First-principles data

Formula, Symmetry, Case, Method, Remark, Result
Sb_6 cluster on a 1T-SnS2 monolayer, -, lowest heaped or upright form, r²SCAN+rVV10, -, smallest Sb-Sb separation within the cluster 2.84 Å; shortest adsorbate–S(surface) distance 3.33 Å; net Bader charge of the cluster 0.25 e; cluster net spin magnetic moment from Hirshfeld analysis 0.0 Bohr magnetons; adhesion energy relative to the free cluster frozen in its supported geometry (positive = bound) 0.82 eV
first transition state in the aqueous oxidation of the Si-B bond of SiH2(OH)-BH3⁻ (a cluster model of boron-doped silicon) by H2SO5, -, "3 further explicit waters, etchant at 1 mol/L, its parts already together, multistep oxidation; at this point: H transfer", B3LYP-D4/C-PCM, -, Si–B(leaving group) distance 2.001 Å; magnitude of the imaginary vibrational frequency 478 cm^-1
amorphous Ga-Zn oxide (Ga:Zn = 1:5), -, "Zn atom (bonded to 4 O at 1.90 to 2.02 Å), defect-free, quenched sample 6", HSE06 on r²SCAN geometries, such values missed their lab check; a learned potential made the glass, nuclear quadrupole coupling constant C_Q of ⁶⁷Zn 18.2 MHz
hexagonal TaN, "P-62m, #189", "S interstitial, S takes a site of N and pushes that atom out, under 1 bar each of H2S and H2, if no compound forms", DFT-r2SCAN, "not checked against measurements; the small cell strains the interstitial, raising its energy", log10 of the sulfur solubility (atoms per host atom) at 100 °C -65.5; log10 of the sulfur solubility (atoms per host atom) at 400 °C -37.5; log10 of the sulfur solubility (atoms per host atom) at 800 °C -24.4
amorphous Ga-Zn oxide (Ga:Zn = 1:1), -, "Ga atom (bonded to 4 O; 3.66 Å from the defect) at an O vacancy holding one H (charge -1; as H on metal; the missing O was bonded to 2 Ga and 1 Zn; nearest metals Ga at 1.2 Å, Ga at 1.8 Å, Zn at 2.1 Å, Ga at 3.4 Å and Ga at 3.7 Å)", DFT-r2SCAN, "not checked against measurements; a learned potential made the glass; metals trap two of the electrons; without the cell's charged background, about 0.2 eV higher per unit of positive charge; with the core hole its sign may differ", "initial-state Ga 1s core-level binding energy shift relative to the Ga average in the defect-free film -0.04 eV; Ga 1s binding energy shift in the initial-state approximation, relative to the same atom without the defect 0.09 eV"
AlN, -, "O–O complex (O_N–O_N), charge +1, spin 1/2, about Cs symmetry, nucleus: Al with 4 N at 1.88 to 1.90 Å, 3.12 Å from the atom with the most spin", PBEsol on HSE06 geometries, this charge is never the stable one; the isotropic part lacks core polarization, ²⁷Al Fermi contact coupling A_iso 28.0 MHz; ²⁷Al dipolar hyperfine coupling b (A∥ = a_iso + 2b) 1.37 MHz
"the aqueous conversion of [NiF4(H2O)2]⁻ (octahedral, doublet) to [NiF4(H2O)]⁻ (trigonal bipyramidal, quartet)", -, balanced by liquid water, r²SCAN-D4/SMD//B3LYP-D4 with no outer waters, not checked against measurements, "standard Gibbs energy change (ΔG°, 25 °C) 25.3 kJ mol⁻¹"
adsorbate-free Pt(111) surface, -, "ordered monolayer of the carboxylic acid C12H25NO2 (R-COOH → RCOO* + ½ H2, R = 11-aminoundecyl), 4.28 molecules per nm², 2 per cell", optB88-vdW on rev-vdW-DF2 geometries, not checked against measurements; noisy by about 0.05 eV, work function Φ of the uncoated substrate 5.99 eV